Computed values

We ran LAK on Hf₂CSb (R-3m, #166) (in the Ti₂CSb lattice) and found that its density of states N(E) averaged over approximately EF ± 0.2 eV is 0.457 states/eV per atom and its mean Fermi velocity ⟨vF⟩ is 5.895 10⁵ m/s.
When Cu₂InGaSeTe₃ (P1, #1) (at 6 gigapascals) is calculated with HSE06 hybrid DFT, the calculated minimum direct energy gap is 1.445 eV.
We ran MACE-MPA-0 (machine-learned potential) on HfTi₂SiO₈ (Cmm2, #35) and found that its lowest optical phonon frequency at Γ (imaginary shown as negative) is -70.77 cm^-1.
When PtSeO₄ (I-4, #82) is calculated with PET-MAD-S 1.6 (machine-learned potential), the lowest optical phonon frequency at Γ (imaginary shown as negative) is 161.1 cm^-1, the mean κ_lat (T = 300 K) is 13.06 W m⁻¹ K⁻¹, the lattice thermal conductivity κ⊥ (normal to c) at 300 K is 17.43 W m⁻¹ K⁻¹, the κph ∥ c at 300 K is 4.323 W m⁻¹ K⁻¹ and the Tr(κL)/3 at 300 K with zero isotopic mass variance is 13.14 W m⁻¹ K⁻¹.
We ran CAM-B3LYP on CaTlSbBr₂Cl₄ (C2, #5) and found that its calculated energy gap is 6.27 eV.
We ran PET-OMat-S+D3(BJ) (machine-learned potential) on AuAlS₂ (P2/c, #13) (uniaxial strain ε = +1.5% along [001]) and found that its lowest optical phonon frequency at Γ (imaginary shown as negative) is 44.61 cm^-1.
We ran B3PW91 on Pb₃Sn₃S₄Se₂ (P3m1, #156) (uniaxial strain ε = +2% along [0001]) and found that its calculated energy gap is 1.00 eV.
When ScAlO₃ (P2₁/m, #11) is calculated with r2SCAN meta-GGA, the low-frequency dielectric constant is 9.7.
We ran GGA-PBEsol on Ti2ZrC (C2/m) and found that its B0 is 123 GPa.
When CaCdCu₄ (F-43m, #216) is calculated with MS2 (remark: doubtful: it includes the strain energy of another functional's geometry), the formation energy from the elements is -0.11 eV atom⁻¹.
When SO₂ (Fdd2, #43) is calculated with SOGGA, the lowest optical phonon frequency at Γ (imaginary shown as negative) is 50.15 cm^-1.
When KBaHgAs (F-43m) is calculated with GGA-PBEsol, the volume per atom is 30.9 Å³/atom.
We ran r2SCAN meta-GGA on SrCaS₂ (R-3m, #166) and found that its CBM effective mass is 0.42 m₀.
We ran r2SCAN meta-GGA on NbVCo₂Sb₂ (P-4m2, #115) and found that its calculated energy gap is 0.00 eV.
We ran HSE06 hybrid DFT on MgCd2HgS4 (I-42m) (-0.5% biaxial strain in the (001) plane) and found that its calculated minimum direct energy gap is 2.200 eV.
When Mg₂AsCl (P4/mmm, #123) is calculated with WC, the density of states N(E) averaged over approximately EF ± 0.2 eV is 0.108 states/eV per atom.